First-principles data

According to ωB97M-V without VV10//ωB97X-D3(BJ), gaseous SiMeCl3 (name: trichloro(methyl)silane) has a dipole moment of 1.90 D.

At the ωB97M-V without VV10//ωB97X-D3(BJ) level, gaseous CHCl2Br (name: bromodichloromethane) shows a dipole moment of 0.98 D and a mean static electronic polarizability of 9.54 Å³.

At the ωB97M-V without VV10//ωB97X-D3(BJ) level, gaseous InF3(CO) (name: carbonyltrifluoroindium) shows a dipole moment of 2.95 D.

At the scalar-relativistic r²SCAN level, an isolated pair of neutral Sc and Ru atoms (lowest electronic state found, positive if the Ru end is positive) shows a dipole moment (0.6 Å apart) of -2.57 D, a dipole moment (0.7 Å apart) of -1.56 D, a dipole moment (0.8 Å apart) of -0.83 D, a dipole moment (0.9 Å apart) of -1.13 D, a dipole moment (1 Å apart) of -2.04 D and a dipole moment (1.1 Å apart) of -2.99 D.

According to ωB97M-V without VV10//ωB97X-D3(BJ), gaseous TeO(OH)2 (name: dihydroxooxotellurium) has a dipole moment of 1.40 D.

According to ωB97M-V without VV10//ωB97X-D3(BJ), gaseous NbOBr2 (name: dibromooxoniobium) has a dipole moment of 0.94 D.

At the PBE0-D3(BJ) level, gaseous Ru(CH3)Cp(CO)2 shows a dipole moment of 3.34 D, a HOMO energy of -6.70 eV, a theoretical HOMO-LUMO gap of 6.01 eV, a zero-point energy of 365.4 kJ/mol and a standard entropy at 298 K of 435 J/(mol K).

At the PBE0-D3(BJ) level, gaseous Mg(triaz)2 (triaz: 1,3-diisopropyltriazenido) shows a dipole moment of 0.00 D, a HOMO energy of -6.01 eV, a theoretical HOMO-LUMO gap of 5.53 eV, a zero-point energy of 1072.3 kJ/mol, a standard entropy at 298 K of 692 J/(mol K) and a harmonic wavenumber of the strongest infrared band of 1424 cm-1.

At the ωB97M-V without VV10//ωB97X-D3(BJ) level, gaseous ReOF3 (name: trifluorooxorhenium) shows a dipole moment of 1.25 D.

At the scalar-relativistic r²SCAN level, an isolated system of one neutral nitrogen atom and one neutral xenon atom (lowest electronic state found, positive if the Xe end is positive) shows a dipole moment (1.1 Å apart) of 1.40 D, a dipole moment (1.2 Å apart) of 2.05 D, a dipole moment (1.3 Å apart) of 2.54 D, a dipole moment (1.4 Å apart) of 2.89 D, a dipole moment (1.5 Å apart) of 3.14 D and a dipole moment (1.6 Å apart) of 3.31 D.

According to ωB97X-D3(BJ), gaseous Cu(iPr-amd) (iPr-amd: N,N'-diisopropylacetamidinate) has a dipole moment of 0.46 D.

According to PBE0-D3(BJ), gaseous MoH2(EtCp)2 has a dipole moment of 0.92 D, a HOMO energy of -4.83 eV, a theoretical HOMO-LUMO gap of 4.58 eV, a zero-point energy of 783.3 kJ/mol and a standard entropy at 298 K of 504 J/(mol K).

At the ωB97X-D3(BJ) level, gaseous Co(NH2NH)(tmeda)Cl (tmeda: tetramethylethylenediamine) shows a dipole moment of 6.50 D.

At the scalar-relativistic r²SCAN level, an isolated system of one neutral rhodium atom and one neutral cadmium atom (lowest electronic state found, positive if the Cd end is positive) shows a dipole moment (2.4 Å apart) of -0.27 D.

According to ωB97M-V without VV10//ωB97X-D3(BJ), gaseous GeMe2I (name: iododimethylgermanium) has a dipole moment of 2.61 D.

At the PBE0-D3(BJ) level, gaseous BrF3 shows a dipole moment of 1.29 D, a HOMO energy of -9.41 eV, a theoretical HOMO-LUMO gap of 5.46 eV, a zero-point energy of 16.3 kJ/mol, a standard entropy at 298 K of 295 J/(mol K) and a harmonic wavenumber of the strongest infrared band of 620 cm-1.

At the PBE0-D3(BJ) level, gaseous [MgI2]2 shows a dipole moment of 0.01 D, a HOMO energy of -7.48 eV, a theoretical HOMO-LUMO gap of 5.71 eV, a zero-point energy of 11.1 kJ/mol, a standard entropy at 298 K of 469 J/(mol K) and a harmonic wavenumber of the strongest infrared band of 379 cm-1.

According to scalar-relativistic r²SCAN, an isolated system of one neutral nitrogen atom and one neutral platinum atom (lowest electronic state found, positive if the Pt end is positive) has a dipole moment (1.1 Å apart) of -1.29 D, a dipole moment (1.2 Å apart) of -0.49 D, a dipole moment (1.3 Å apart) of 0.24 D, a dipole moment (1.4 Å apart) of 0.83 D and a dipole moment (1.5 Å apart) of 1.28 D.

According to scalar-relativistic r²SCAN, an isolated pair of neutral Fe and Te atoms (lowest electronic state found, positive if the Te end is positive) has a dipole moment (0.7 Å apart) of -1.83 D, a dipole moment (0.8 Å apart) of -3.96 D, a dipole moment (0.9 Å apart) of -2.39 D, a dipole moment (1 Å apart) of -0.55 D, a dipole moment (1.1 Å apart) of -0.38 D and a dipole moment (1.2 Å apart) of -0.23 D.

At the ωB97M-V without VV10//ωB97X-D3(BJ) level, gaseous V(NH2)2 (name: diamidovanadium) shows a dipole moment of 0.69 D.

At the PBE0-D3(BJ) level, gaseous Ag(hfac) (hfac: hexafluoroacetylacetonato) shows a dipole moment of 4.75 D, a HOMO energy of -7.44 eV, a theoretical HOMO-LUMO gap of 4.45 eV, a zero-point energy of 174.4 kJ/mol, a standard entropy at 298 K of 490 J/(mol K) and a harmonic wavenumber of the strongest infrared band of 1191 cm-1.

According to PBE0-D3(BJ), gaseous InCl3(OH2) has a dipole moment of 4.02 D, a HOMO energy of -8.99 eV, a theoretical HOMO-LUMO gap of 6.83 eV, a zero-point energy of 74.2 kJ/mol, a standard entropy at 298 K of 404 J/(mol K) and a harmonic wavenumber of the strongest infrared band of 489 cm-1.

At the PBE0-D3(BJ) level, gaseous RhCp(CO)(N2) shows a dipole moment of 2.40 D, a HOMO energy of -5.69 eV, a theoretical HOMO-LUMO gap of 4.61 eV, a zero-point energy of 265.1 kJ/mol, a standard entropy at 298 K of 407 J/(mol K) and a harmonic wavenumber of the strongest infrared band of 2095 cm-1.

According to ωB97M-V without VV10//ωB97X-D3(BJ), gaseous SnF(OH) (name: fluoro(hydroxo)tin) has a dipole moment of 1.94 D.

According to ωB97M-V without VV10//ωB97X-D3(BJ), gaseous PMe2(OtBu) (name: (tert-butoxy)dimethylphosphine) has a dipole moment of 0.33 D.

According to ωB97X-D3(BJ), gaseous AlH(CH2)(CH3) has a dipole moment of 0.84 D.

According to ωB97M-V without VV10//ωB97X-D3(BJ), gaseous AlEtCl2 (name: dichloro(ethyl)aluminium) has a dipole moment of 2.12 D.

At the ωB97M-V without VV10//ωB97X-D3(BJ) level, gaseous RuO2F (name: fluorodioxoruthenium) shows a dipole moment of 0.43 D.

At the PBE0-D3(BJ) level, gaseous GaH3(NCMe) (NCMe: acetonitrile) shows a dipole moment of 7.47 D, a HOMO energy of -7.30 eV, a theoretical HOMO-LUMO gap of 6.55 eV, a zero-point energy of 176.1 kJ/mol, a standard entropy at 298 K of 343 J/(mol K) and a harmonic wavenumber of the strongest infrared band of 1934 cm-1.

At the PBE0-D3(BJ) level, gaseous Zr(MeCp)(NEtMe)3 shows a dipole moment of 0.56 D, a HOMO energy of -5.50 eV, a theoretical HOMO-LUMO gap of 5.23 eV, a zero-point energy of 1160.0 kJ/mol, a standard entropy at 298 K of 699 J/(mol K) and a harmonic wavenumber of the strongest infrared band of 2958 cm-1.

At the ωB97M-V without VV10//ωB97X-D3(BJ) level, gaseous Ir(C2H4)2 (name: bis(ethylene)iridium) shows a dipole moment of 0.00 D.

At the scalar-relativistic r²SCAN level, an isolated system of one neutral helium atom and one neutral lutetium atom (lowest electronic state found, positive if the Lu end is positive) shows a dipole moment (0.1 Å apart) of -0.12 D, a dipole moment (0.125 Å apart) of -0.09 D, a dipole moment (0.15 Å apart) of -0.08 D, a dipole moment (0.2 Å apart) of -0.08 D, a dipole moment (0.25 Å apart) of -0.02 D and a dipole moment (0.3 Å apart) of 0.12 D.